Simulation summary

BiInO3 [#33] was studied in TPSSh, where its onset of strong absorption (10 per μm) equals 3.977 eV, its reflectance at 589 nm equals 16.68 %, its refractive index at 589 nm equals 2.381, its extinction coefficient at 589 nm equals 0.000, its refractive index at 193 nm equals 2.213 and its extinction coefficient at 193 nm equals 1.496.

Within hybrid DFT (HSE06), Cu2Ga2Se5Zn [#8] is found to have an onset of strong absorption (10 per μm) of 2.317 eV, a reflectance at 589 nm of 26.19 %, a refractive index at 589 nm of 3.057, an extinction coefficient at 589 nm of 0.329, a refractive index at 193 nm of 2.555 and an extinction coefficient at 193 nm of 1.694.

Bi2O6ScY [#1] was studied in OFR2, where its onset of strong absorption (10 per μm) equals 3.126 eV, its reflectance at 589 nm equals 19.58 %, its refractive index at 589 nm equals 2.587, its extinction coefficient at 589 nm equals 0.000, its refractive index at 193 nm equals 2.127 and its extinction coefficient at 193 nm equals 1.869.

Within r²SCANh, As5Ga3In3P [#146] is found to have an onset of strong absorption (10 per μm) of 2.420 eV, a reflectance at 589 nm of 31.91 %, a refractive index at 589 nm of 3.577, an extinction coefficient at 589 nm of 0.254, a refractive index at 193 nm of 1.658 and an extinction coefficient at 193 nm of 2.848.

Within rev-vdW-DF2, HS2V [#160] is found to have an onset of strong absorption (10 per μm) of 2.005 eV, a reflectance at 589 nm of 51.90 %, a refractive index at 589 nm of 5.966, an extinction coefficient at 589 nm of 1.043, a refractive index at 193 nm of 1.020 and an extinction coefficient at 193 nm of 2.005.

Within hybrid DFT (HSE06), AgAsNa2S4 [#31] is found to have an onset of strong absorption (10 per μm) of 3.175 eV, a reflectance at 589 nm of 14.93 %, a refractive index at 589 nm of 2.260, a refractive index at 193 nm of 2.041 and an extinction coefficient at 193 nm of 1.058.

Within SOGGA11-X, Cd2Nb2O7 [#12] is found to have an onset of strong absorption (10 per μm) of 7.133 eV, a reflectance at 589 nm of 8.309 %, a refractive index at 589 nm of 1.810, an extinction coefficient at 589 nm of 0.000, a refractive index at 193 nm of 2.153 and an extinction coefficient at 193 nm of 0.000.

Within DFT (r2SCAN), MgAs2P2 [P21/c] is found to have an onset of strong absorption (10 per μm) of 2.120 eV, a reflectance at 589 nm of 33.99 %, a refractive index at 589 nm of 3.736, an extinction coefficient at 589 nm of 0.459, a refractive index at 193 nm of 1.876 and an extinction coefficient at 193 nm of 2.635.

Within HSE12+SOC, BaS3Sn [#12] is found to have an onset of strong absorption (10 per μm) of 3.850 eV, a reflectance at 589 nm of 15.53 %, a refractive index at 589 nm of 2.301, an extinction coefficient at 589 nm of 0.000, a refractive index at 193 nm of 2.567 and an extinction coefficient at 193 nm of 1.292.

H6MgSr2 [#164] was studied in DFT (PBEsol) (remark: doubtful: two programs disagree under PBEsol), where its onset of strong absorption (10 per μm) equals 3.458 eV.

When SeSn (Pnma) is measured, the refractive index is 3.8 (at 589 nm). Within rev-vdW-DF2, SeSn [#11] is found to have an onset of strong absorption (10 per μm) of 0.980 eV, a reflectance at 589 nm of 57.89 %, a refractive index at 589 nm of 4.593, an extinction coefficient at 589 nm of 3.514, a refractive index at 193 nm of 0.946 and an extinction coefficient at 193 nm of 1.662.

Within hybrid DFT (HSE06), BiP3Rh4S4 [#146] is found to have an onset of strong absorption (10 per μm) of 2.138 eV, a reflectance at 589 nm of 43.21 %, a refractive index at 589 nm of 4.804, an extinction coefficient at 589 nm of 0.386, a refractive index at 193 nm of 2.098 and an extinction coefficient at 193 nm of 2.091.

Cd2TaNbO7 [Cm] was studied in r²SCAN-L, where its onset of strong absorption (10 per μm) equals 3.924 eV, its reflectance at 589 nm equals 12.82 %, its refractive index at 589 nm equals 2.115, its extinction coefficient at 589 nm equals 0.000, its refractive index at 193 nm equals 2.239 and its extinction coefficient at 193 nm equals 0.901.

Within TM, neutral Ne_{i} in Na2NbO4Tl [#121] (periodic cell with 32 atoms) is found to have an onset of strong absorption (10 per μm) of 3.572 eV, a reflectance at 589 nm of 13.85 %, a refractive index at 589 nm of 2.185, an extinction coefficient at 589 nm of 0.000, a refractive index at 193 nm of 2.143 and an extinction coefficient at 193 nm of 1.208.

Within hybrid DFT (HSE06), AgGaMg2S2Se2 [#42] is found to have an onset of strong absorption (10 per μm) of 3.954 eV, a reflectance at 589 nm of 15.53 %, a refractive index at 589 nm of 2.301, an extinction coefficient at 589 nm of 0.000, a refractive index at 193 nm of 2.657 and an extinction coefficient at 193 nm of 1.096.

Pb_{Ge} in Ge3N8Si3 [#174] (1-in-6 replacement) was studied in TASK, where its onset of strong absorption (10 per μm) equals 4.143 eV, its reflectance at 589 nm equals 12.17 %, its refractive index at 589 nm equals 2.072, its extinction coefficient at 589 nm equals 0.000, its refractive index at 193 nm equals 2.377 and its extinction coefficient at 193 nm equals 0.365.

Within hybrid DFT (HSE06), Ca2MgTe3 [#71] is found to have an onset of strong absorption (10 per μm) of 3.576 eV, a reflectance at 589 nm of 21.11 %, a refractive index at 589 nm of 2.700, an extinction coefficient at 589 nm of 0.000, a refractive index at 193 nm of 2.008 and an extinction coefficient at 193 nm of 2.445.

MoS2Se2W [#10] was studied in TASK, where its onset of strong absorption (10 per μm) equals 2.019 eV, its reflectance at 589 nm equals 37.49 %, its refractive index at 589 nm equals 4.051, its extinction coefficient at 589 nm equals 0.638, its refractive index at 193 nm equals 2.146 and its extinction coefficient at 193 nm equals 2.448.

Within optPBE-vdW, Zn substituting for Cd in Li2CdGeO4 [Pmn21] (1 in 4) is found to have an onset of strong absorption (10 per μm) of 3.652 eV, a reflectance at 589 nm of 10.99 %, a refractive index at 589 nm of 1.992, an extinction coefficient at 589 nm of 0.000, a refractive index at 193 nm of 1.886 and an extinction coefficient at 193 nm of 0.571.

Within DFT (PBEsol), CrO6Sc2 [#121] is found to have an onset of strong absorption (10 per μm) of 2.568 eV, a reflectance at 589 nm of 24.35 %, a refractive index at 589 nm of 2.948, an extinction coefficient at 589 nm of 0.001, a refractive index at 193 nm of 2.216 and an extinction coefficient at 193 nm of 1.204.

IrP2 [#14] was studied in DFT (PBEsol), where its onset of strong absorption (10 per μm) equals 1.848 eV, its reflectance at 589 nm equals 43.17 %, its refractive index at 589 nm equals 4.696, its extinction coefficient at 589 nm equals 0.781, its refractive index at 193 nm equals 2.022 and its extinction coefficient at 193 nm equals 2.607.

Within DFT (r2SCAN), TlCuTiSe3 [P21/m] is found to have an onset of strong absorption (10 per μm) of 1.323 eV, a reflectance at 589 nm of 38.23 %, a refractive index at 589 nm of 3.562, an extinction coefficient at 589 nm of 1.502, a refractive index at 193 nm of 1.595 and an extinction coefficient at 193 nm of 1.778.

Within sX-LDA, PtS3Si [#12] is found to have an onset of strong absorption (10 per μm) of 3.284 eV, a reflectance at 589 nm of 22.02 %, a refractive index at 589 nm of 2.769, an extinction coefficient at 589 nm of 0.000, a refractive index at 193 nm of 2.603 and an extinction coefficient at 193 nm of 1.226.

CdLi8N4Zn [#10] was studied in DFT (PBEsol), where its onset of strong absorption (10 per μm) equals 2.197 eV, its reflectance at 589 nm equals 29.52 %, its refractive index at 589 nm equals 3.343, its extinction coefficient at 589 nm equals 0.332, its refractive index at 193 nm equals 1.424 and its extinction coefficient at 193 nm equals 1.113.